Simulation summary

Q: What does PBEsol+DMFT give for FeRh4ZnCd2 in P4/mmm (on the lattice of FeRh4ZnIn2)?
A: The largest lasting moment of a d shell in the paramagnet is 2.987 μB and the largest instantaneous moment of a d shell is 3.120 μB.

Task: estimate the PBEsol+DMFT result for D019 Fe3Ga in P63/mmc (+1.5% biaxial strain in the (0001) plane).
Answer: largest lasting moment of a d shell in the paramagnet 1.534 μB, largest instantaneous moment of a d shell 2.220 μB and mass enhancement of the quasiparticles 3.967

Task: estimate the PBEsol+DMFT result for Mg6MnAs2 (magnesium manganese arsenide) in P-62m, no. 189 (P-62m ordering, 50% unlike pairs).
Answer: largest lasting moment of a d shell in the paramagnet 3.101 μB and largest instantaneous moment of a d shell 3.228 μB

Q: What does PBEsol+DMFT give for Hf3TiCu2 in Amm2?
A: The largest lasting moment of a d shell in the paramagnet is 0.083 μB, the largest instantaneous moment of a d shell is 1.632 μB and the mass enhancement of the quasiparticles is 1.044.

Task: estimate the PBEsol+DMFT result for the Fe-Co-Mn compound Fe4Co3Mn in Pmmm, no. 47.
Answer: largest lasting moment of a d shell in the paramagnet 1.244 μB, largest instantaneous moment of a d shell 2.254 μB and mass enhancement of the quasiparticles 2.189

Task: estimate the PBEsol+DMFT result for TiFe3Al2 in P4/mmm.
Answer: largest lasting moment of a d shell in the paramagnet 0.828 μB, largest instantaneous moment of a d shell 1.822 μB and mass enhancement of the quasiparticles 1.735

Q: What does PBEsol+DMFT give for titanium oxydifluoride (TiOF2) in Cmmm, no. 65 (at the lattice parameters of NbOF2)?
A: The largest lasting moment of a d shell in the paramagnet is 0.029 μB and the largest instantaneous moment of a d shell is 1.077 μB.

Task: estimate the PBEsol+DMFT result for TiGeSe in P4/nmm, no. 129.
Answer: largest lasting moment of a d shell in the paramagnet 0.072 μB, largest instantaneous moment of a d shell 1.573 μB and mass enhancement of the quasiparticles 1.140

Task: estimate the PBEsol+DMFT result for the Ba-Rh-Pb compound BaRh3Pb2 in P6/mmm, no. 191.
Answer: largest lasting moment of a d shell in the paramagnet 0.054 μB, largest instantaneous moment of a d shell 1.113 μB and mass enhancement of the quasiparticles 1.124

Task: estimate the PBEsol+DMFT result for the Mn-Ag compound Mn3Ag11 in C2/m, no. 12.
Answer: largest lasting moment of a d shell in the paramagnet 3.843 μB and largest instantaneous moment of a d shell 3.916 μB

Q: What does PBEsol+DMFT give for V2Si (vanadium silicide) in I4/mmm, no. 139?
A: The largest lasting moment of a d shell in the paramagnet is 0.129 μB, the largest instantaneous moment of a d shell is 1.852 μB and the mass enhancement of the quasiparticles is 1.248.

Q: What does PBEsol+DMFT give for ordered YTa0.5Nb0.5Sn in P-4m2, no. 115?
A: The largest lasting moment of a d shell in the paramagnet is 0.102 μB, the largest instantaneous moment of a d shell is 1.730 μB and the mass enhancement of the quasiparticles is 1.022.

Q: What does PBEsol+DMFT give for the Mn-Ag compound MnAg5 in Amm2, no. 38 (remark: not the ground state)?
A: The largest lasting moment of a d shell in the paramagnet is 3.821 μB and the largest instantaneous moment of a d shell is 3.894 μB.

Q: What does PBEsol+DMFT give for A15 Mo3Al?
A: The largest lasting moment of a d shell in the paramagnet is 0.079 μB, the largest instantaneous moment of a d shell is 1.756 μB and the mass enhancement of the quasiparticles is 1.105.

Q: What does PBEsol+DMFT give for CoPd4Sn5 in P4/mmm?
A: The largest lasting moment of a d shell in the paramagnet is 0.332 μB, the largest instantaneous moment of a d shell is 1.360 μB and the mass enhancement of the quasiparticles is 1.230.

Q: What does PBEsol+DMFT give for SrWNiAs2 (strontium tungsten nickel arsenide) in I-4m2, no. 119?
A: The largest lasting moment of a d shell in the paramagnet is 0.053 μB, the largest instantaneous moment of a d shell is 0.978 μB and the mass enhancement of the quasiparticles is 1.058.

Q: What does PBEsol+DMFT give for the Pt-Co-Ni-Cu compound Pt4CoNiCu8 in P2/m, no. 10?
A: The largest lasting moment of a d shell in the paramagnet is 1.513 μB, the largest instantaneous moment of a d shell is 1.822 μB and the mass enhancement of the quasiparticles is 4.259.

Q: What does PBEsol+DMFT give for the Co-Au-Sn compound Co3Au3Sn2 in Pm, no. 6?
A: The largest lasting moment of a d shell in the paramagnet is 0.679 μB, the largest instantaneous moment of a d shell is 1.513 μB and the mass enhancement of the quasiparticles is 2.134.

Q: What does PBEsol+DMFT give for the Y-Fe-Bi compound Y6FeBi2 in P-62m, no. 189?
A: The largest lasting moment of a d shell in the paramagnet is 0.489 μB, the largest instantaneous moment of a d shell is 1.934 μB and the mass enhancement of the quasiparticles is 1.125.

Task: estimate the PBEsol+DMFT result for the Pt-Au-Fe compound PtAu2Fe4 in Cmmm, no. 65.
Answer: largest lasting moment of a d shell in the paramagnet 2.306 μB and largest instantaneous moment of a d shell 2.623 μB

Task: estimate the PBEsol+DMFT result for the Ir-Ru-Ag compound IrRu4Ag3 in P3m1, no. 156 (at the lattice parameters of IrCo4Ag3).
Answer: largest lasting moment of a d shell in the paramagnet 0.104 μB, largest instantaneous moment of a d shell 1.567 μB and mass enhancement of the quasiparticles 1.114

Q: What does PBEsol+DMFT give for the Hf-Co-Cu compound Hf4Co2Cu in R-3m, no. 166?
A: The largest lasting moment of a d shell in the paramagnet is 0.243 μB, the largest instantaneous moment of a d shell is 1.456 μB and the mass enhancement of the quasiparticles is 1.171.

Task: estimate the PBEsol+DMFT result for the Pd-Ag-Sn compound Pd15AgSn4 in P4/mmm, no. 123.
Answer: largest lasting moment of a d shell in the paramagnet 0.046 μB, largest instantaneous moment of a d shell 0.673 μB and mass enhancement of the quasiparticles 1.042

Task: estimate the PBEsol+DMFT result for Sr2PtNiO6 (strontium platinum nickel oxide) in R-3, no. 148.
Answer: largest lasting moment of a d shell in the paramagnet 0.261 μB and largest instantaneous moment of a d shell 1.292 μB

Q: What does PBEsol+DMFT give for the Ti-V-Co compound Ti3VCo4 in P4/mmm, no. 123?
A: The largest lasting moment of a d shell in the paramagnet is 0.583 μB, the largest instantaneous moment of a d shell is 1.983 μB and the mass enhancement of the quasiparticles is 1.757.

Task: estimate the PBEsol+DMFT result for TiV2CN2 in I4/mmm.
Answer: largest lasting moment of a d shell in the paramagnet 0.370 μB, largest instantaneous moment of a d shell 1.776 μB and mass enhancement of the quasiparticles 1.463

Q: What does PBEsol+DMFT give for K3MoS4 (potassium molybdenum sulfide) in I-43m, no. 217?
A: The largest lasting moment of a d shell in the paramagnet is 0.767 μB, the largest instantaneous moment of a d shell is 1.844 μB and the mass enhancement of the quasiparticles is 1.557.

Task: estimate the PBEsol+DMFT result for Fe5Ir in Cmmm (at 2.5 GPa).
Answer: largest lasting moment of a d shell in the paramagnet 2.020 μB and largest instantaneous moment of a d shell 2.465 μB

Q: What does PBEsol+DMFT give for HfZr2NbS8 (hafnium zirconium niobium sulfide) in C222, no. 21?
A: The largest lasting moment of a d shell in the paramagnet is 0.298 μB, the largest instantaneous moment of a d shell is 1.681 μB and the mass enhancement of the quasiparticles is 1.116.

Task: estimate the PBEsol+DMFT result for the Ta-Ti-Pt-Al compound TaTiPtAl3 in P-6m2, no. 187.
Answer: largest lasting moment of a d shell in the paramagnet 0.298 μB, largest instantaneous moment of a d shell 1.656 μB and mass enhancement of the quasiparticles 1.129

Task: estimate the PBEsol+DMFT result for W4CoGaS8 in F-43m (on the lattice of Cr4CoGaS8).
Answer: largest lasting moment of a d shell in the paramagnet 0.484 μB, largest instantaneous moment of a d shell 1.352 μB and mass enhancement of the quasiparticles 1.222

Q: What does PBEsol+DMFT give for the Mn-Pb compound MnPb2 in I4/mcm, no. 140 (remark: not the ground state)?
A: The largest lasting moment of a d shell in the paramagnet is 3.335 μB and the largest instantaneous moment of a d shell is 3.517 μB.